Task: estimate the transition-state theory on r²SCAN-D4//PBE0-D3(BJ) result for the gas-phase reaction Sn(NMe2)4 + HF → SnF(NMe2)3 + HNMe2 (remark: not checked against measurements; the reactants first form a complex; the barrier from the reactants' complex may be much higher; at the collision or kT/h limit).
Answer: log10 k_eff (s⁻¹) per molecule at 100 Pa co-reactant pressure and 400 °C 6.9

Q: What does transition-state theory on r²SCAN-D4//PBE0-D3(BJ) give for the gas-phase reaction Cu(dmap)2 + H2 → CuH(dmap) + Hdmap (dmap: 1-dimethylamino-2-propoxo) (remark: not checked against measurements; the saddle lies below the separated products; oxidative addition wasn't searched)?
A: The log10 k_eff (s⁻¹) per molecule at 100 Pa co-reactant pressure and 200 °C is -7.0, the log10 k_eff (s⁻¹) per molecule at 100 Pa co-reactant pressure and 300 °C is -5.1 and the log10 k_eff (s⁻¹) per molecule at 100 Pa co-reactant pressure and 400 °C is -3.8.

Task: estimate the transition-state theory on r²SCAN-D4//PBE0-D3(BJ) result for the gas-phase reaction SiHMe3 + HF → SiHMe2F + CH4 (remark: not checked against measurements; the barrier from the reactants' complex may be much higher).
Answer: log10 k_eff (s⁻¹) per molecule at 100 Pa co-reactant pressure and 200 °C -11.4, log10 k_eff (s⁻¹) per molecule at 100 Pa co-reactant pressure and 300 °C -8.9 and log10 k_eff (s⁻¹) per molecule at 100 Pa co-reactant pressure and 400 °C -7.1

Q: What does transition-state theory on ωB97M-V//PBE0-D3(BJ) give for the gas-phase reaction SiMe3Cl + H2O → SiMe2Cl(OH) + CH4 (remark: not checked against measurements; the barrier from the reactants' complex may be much higher)?
A: The log10 k_eff (s⁻¹) per molecule at 100 Pa co-reactant pressure and 200 °C is -17.8, the log10 k_eff (s⁻¹) per molecule at 100 Pa co-reactant pressure and 300 °C is -14.2 and the log10 k_eff (s⁻¹) per molecule at 100 Pa co-reactant pressure and 400 °C is -11.7.

Task: estimate the transition-state theory on CCSD(T)//PBE0-D3(BJ) result for the gas-phase reaction Pt(MeCp)Me3 + NH3 → Pt(MeCp)Me2(NH2) + CH4 (remark: not checked against measurements; the barrier from the reactants' complex may be much higher).
Answer: log10 k_eff (s⁻¹) per molecule at 100 Pa co-reactant pressure and 200 °C -20.3, log10 k_eff (s⁻¹) per molecule at 100 Pa co-reactant pressure and 300 °C -16.3 and log10 k_eff (s⁻¹) per molecule at 100 Pa co-reactant pressure and 400 °C -13.5

Q: What does transition-state theory on ωB97M(2)//PBE0-D3(BJ) give for the gas-phase reaction MoOBr3 + H2 → Mo(O)HBr2 + HBr (remark: not checked against measurements)?
A: The log10 k_eff (s⁻¹) per molecule at 100 Pa co-reactant pressure and 200 °C is -8.0, the log10 k_eff (s⁻¹) per molecule at 100 Pa co-reactant pressure and 300 °C is -5.9 and the log10 k_eff (s⁻¹) per molecule at 100 Pa co-reactant pressure and 400 °C is -4.4.

Q: What does transition-state theory on ωB97M-V//PBE0-D3(BJ) give for the gas-phase reaction AlHMe2 + H2O → AlMe2(OH) + H2 (remark: not checked against measurements; the reactants first form a complex; the barrier from the reactants' complex may be much higher)?
A: The log10 k_eff (s⁻¹) per molecule at 100 Pa co-reactant pressure and 200 °C is 5.0, the log10 k_eff (s⁻¹) per molecule at 100 Pa co-reactant pressure and 300 °C is 4.6 and the log10 k_eff (s⁻¹) per molecule at 100 Pa co-reactant pressure and 400 °C is 4.3.

Task: estimate the transition-state theory on ωB97M-V result for the gas-phase reaction GaBr3 + H2O → GaBr2(OH) + HBr (remark: not checked against measurements; the saddle lies below the separated products; the barrier from the reactants' complex may be much higher).
Answer: log10 k_eff (s⁻¹) per molecule at 100 Pa co-reactant pressure and 200 °C -1.6, log10 k_eff (s⁻¹) per molecule at 100 Pa co-reactant pressure and 300 °C -0.7 and log10 k_eff (s⁻¹) per molecule at 100 Pa co-reactant pressure and 400 °C -0.1

Task: estimate the transition-state theory on r²SCAN-D4//PBE0-D3(BJ) result for the gas-phase reaction AlHMe2 + NH3 → AlMe2(NH2) + H2 (remark: not checked against measurements; the barrier from the reactants' complex may be much higher).
Answer: log10 k_eff (s⁻¹) per molecule at 100 Pa co-reactant pressure and 200 °C 4.2, log10 k_eff (s⁻¹) per molecule at 100 Pa co-reactant pressure and 300 °C 3.9 and log10 k_eff (s⁻¹) per molecule at 100 Pa co-reactant pressure and 400 °C 3.8

Task: estimate the transition-state theory on ωB97M(2)//PBE0-D3(BJ) result for the gas-phase reaction CoCp(C2H4)2 + H2 → CoH(C2H4)2 + CpH (remark: not checked against measurements; the saddle lies below the separated products; far from the other functionals; a ground state's spin is unsure; the products need a change of spin; oxidative addition wasn't searched).
Answer: log10 k_eff (s⁻¹) per molecule at 100 Pa co-reactant pressure and 200 °C -28.4, log10 k_eff (s⁻¹) per molecule at 100 Pa co-reactant pressure and 300 °C -22.6 and log10 k_eff (s⁻¹) per molecule at 100 Pa co-reactant pressure and 400 °C -18.5

Task: estimate the transition-state theory on r²SCAN-D4//ωB97M-V result for the gas-phase reaction MoO2(acac)2 + NH3 → MoO2(NH2)(acac) + Hacac (acac: acetylacetonato) (remark: not checked against measurements; the saddle lies below the separated products; the barrier from the reactants' complex may be much higher).
Answer: log10 k_eff (s⁻¹) per molecule at 100 Pa co-reactant pressure and 200 °C -0.9, log10 k_eff (s⁻¹) per molecule at 100 Pa co-reactant pressure and 300 °C -0.4 and log10 k_eff (s⁻¹) per molecule at 100 Pa co-reactant pressure and 400 °C 0.0

Task: estimate the transition-state theory on r²SCAN-D4//PBE0-D3(BJ) result for the gas-phase reaction ScEt3 + NH3 → ScEt2(NH2) + C2H6 (remark: not checked against measurements; the reactants first form a complex; the barrier from the reactants' complex may be much higher).
Answer: log10 k_eff (s⁻¹) per molecule at 100 Pa co-reactant pressure and 400 °C 6.4